We ran rev-vdW-DF2 on (CH3)2NNH2* → N(CH3)2* + NH2* on C2H5/Ru(0001) (C2H5 precoverage = 4.9 nm⁻²) (1.02 nm² cell) (remark: this method missed its lab check on clean surfaces' barriers; the layer has a lower arrangement that the search missed; the barrier may be too high, as the path starts above the reactants' lowest state; the search may have missed a lower arrangement of the layer) and found that its barrier height from the adsorbed reactant to the transition state is 0.73 eV and its transition-state energy relative to that on the clean surface, both referenced to the gas phase is 1.29 eV.